Simulation summary

When Cs2Ga(NH2)F4 (P2_1, monoclinic) is calculated with DFT-HSE06, the theoretical E_g is 4.95 eV.

When Na3AuGa4Si8O24 (121) (P2, monoclinic) is calculated with DFT-r2SCAN, the E_surf is 1.10 J m-2.

When Ni3Sb (I4/mmm, tetragonal) is calculated with DFT-r2SCAN, the bulk elastic modulus is 182 GPa.

When Lu2Sc4WN8 (Cm, monoclinic) (temperature: 1600) is calculated with PET-MAD, by classical dynamics, the mean CLTE, 300 K to 1600 K (MD, universal potential) is 11.7 ppm/K.

We ran DFT-r2SCAN on TmCu3I3Cl3 (P31m, trigonal) and found that its volumetric mass density is 4.75 g/cc and its decomposition energy ΔE_d (compound minus competing phases) is 92 meV per atom.

When WPt2 (Cmcm, orthorhombic) is calculated with DFT-r2SCAN, the G is 102 GPa and the elastic modulus is 276 GPa.

When Hf2ZrO6 (P21/c) is calculated with DFT-HSE06, the theoretical E_g is 5.44 eV.

We ran DFT-r2SCAN on Li4SrCa3Al4N8 (P1, triclinic) and found that its net magnetic moment μ is 0.00 Bohr magnetons per atom.

When AcOI (P4/nmm, tetragonal) is calculated with r2SCAN+rVV10, the G is 23 GPa and the elastic modulus is 55 GPa.

We ran DFT-HSE06 on GdIn17As6Se36 (P1) and found that its theoretical E_g is 1.40 eV.

When the (20-23) surface of NiAs-type BaO (P63/mmc) is calculated with DFT-r2SCAN, the E_surf is 0.66 J m-2.

When ScTaGe4 (Amm2, orthorhombic) is calculated with DFT-r2SCAN, the formation energy from the elements is -0.33 eV per atom.

When CaO is calculated with r2SCAN (on a learned potential's structures, which DFT didn't relax again where its forces were small, with any size correction from that potential's own relaxations), the diffusion barrier of oxygen vacancies along the easiest route is 1.94 eV.

When CsCuZrS3 (Cmcm, orthorhombic) (elements: metals) is calculated with DFT-r2SCAN, the lowest formation energy of an A_B + B_A antisite defect pair is 2.18 eV.

We ran DFT-HSE06 on Si2B2O7 (P2_1/c, monoclinic) and found that its theoretical E_g is 8.49 eV.

We ran G₀W₀@r2SCAN (with r2SCAN's spin-orbit coupling added) on Sr5Sn2As6 (Pbam, orthorhombic) and found that its theoretical lowest direct energy gap at the G0W0 level including spin–orbit interaction is 0.90 eV and its theoretical difference between the direct and fundamental band gaps (G0W0+SOC) is 0.02 eV.